Simulation summary

With DFT-r2SCAN, we obtain for monoclinic Hf2Ti2N3(31-1) surface (C2/m) a surface energy of 1.7 J/m2.

With DFT-r2SCAN, we obtain for tetragonal HfIn(201) surface (P4/mmm) a surface energy of 1.5 J/m2.

Calculations on the (0001) surface of Nb5S8 (P63/mmc) with DFT-r2SCAN yield a surface energy of 0.9 J/m2.

Calculations on the (010) surface of CuMg2GaS4 (Pmn21) with r2SCAN+rVV10 yield a surface energy of 0.7 J/m2.

Calculations on trigonal HgSb2(0001) surface (P-3m1) with DFT-r2SCAN yield a surface energy of 0.2 J/m2.

Calculations on calcium ferrite-type NaTi2O4(100) surface with DFT-r2SCAN yield a surface energy of 0.9 J/m2.

Calculations on tetragonal BaCuTe2(001) surface (P4/nmm) with DFT-r2SCAN yield a surface energy of 0.2 J/m2.

With DFT-r2SCAN, we obtain for triclinic Tc3Mn4Ga2(110) surface (P-1) (remark: perhaps lowered by a distortion) a surface energy of 2.0 J/m2.

With DFT-r2SCAN, we obtain for tetragonal Ta4MoC4(310) surface (I4/m) a surface energy of 2.1 J/m2.

Calculations on β-zinc pyrovanadate(110) surface (C2/m) with DFT-r2SCAN yield a surface energy of 0.5 J/m2.

Calculations on monoclinic Ag2CuFeO4(001) surface (C2/m) with r2SCAN+U yield a surface energy of 1.0 J/m2.

Calculations on the (010) surface of Pd2Cu5 (C2/c) with DFT-r2SCAN yield a surface energy of 1.6 J/m2.

With r2SCAN+rVV10, we obtain for tetragonal Al2TeSe4(121) surface (I4/m) a surface energy of 0.5 J/m2.

Calculations on the (001) surface of Au2Ga2Te3Se (C2) with r2SCAN+rVV10 yield a surface energy of 0.3 J/m2.

With r2SCAN+rVV10, we obtain for monoclinic NaSbI4(100) surface (C2/m) a surface energy of 0.1 J/m2.

With DFT-r2SCAN, we obtain for tetragonal Nb4NiSi(001) surface (P4/mcc) (no spin) a surface energy of 2.7 J/m2.

With DFT-r2SCAN, we obtain for the (102) face of kusachiite (copper bismuth oxide) a surface energy of 0.6 J/m2.

With r2SCAN+U, we obtain for trigonal BaCa2V2O8(10-11) surface (P-3) a surface energy of 0.3 J/m2.

Calculations on the (0001) surface of CuAlP2S6 (R3) with r2SCAN+rVV10 yield a surface energy of 0.2 J/m2.

Calculations on tetragonal ordered Mg0.5Hg0.25Cd0.25Se(118) surface (P-4m2) with r2SCAN+rVV10 yield a surface energy of 0.5 J/m2.

Calculations on rhombohedral ErCu4Be(10-11) surface (R3m) with DFT-r2SCAN yield a surface energy of 1.7 J/m2.

With DFT-r2SCAN, we obtain for orthorhombic Y2Zn3(013) surface (Immm) a surface energy of 1.1 J/m2.

Calculations on hexagonal NaPt3B(10-12) surface (P6/mmm) with DFT-r2SCAN yield a surface energy of 1.6 J/m2.

With DFT-r2SCAN, we obtain for orthorhombic Fe4Ni(113) surface (Fmmm) a surface energy of 2.5 J/m2.

Calculations on the (100) surface of NaSrYWO6 (P21) with DFT-r2SCAN yield a surface energy of 1.1 J/m2.

Calculations on monoclinic phosphorus tetroxide(10-2) surface (C2/c) with r2SCAN+rVV10 yield a surface energy of 0.2 J/m2.

With DFT-r2SCAN, we obtain for tetragonal SrMg6In2(111) surface (P4/mmm) a surface energy of 0.7 J/m2.

Calculations on monoclinic Ni3PdSi4(001) surface (P21/m) (no spin) with DFT-r2SCAN yield a surface energy of 1.7 J/m2.

Calculations on cubic W31Cd(331) surface (Fm-3m) with DFT-r2SCAN yield a surface energy of 3.6 J/m2.

Calculations on rhombohedral ordered In0.5Ga0.5O(10-11) surface (R32) with r2SCAN+rVV10 yield a surface energy of 0.7 J/m2.

With r2SCAN+rVV10, we obtain for the (010) surface of TiO(SO4) (C2/c) a surface energy of 0.7 J/m2.

Calculations on the (10-1) surface of MoMn8Ni9Al18 (C2/m) with DFT-r2SCAN yield a surface energy of 1.9 J/m2.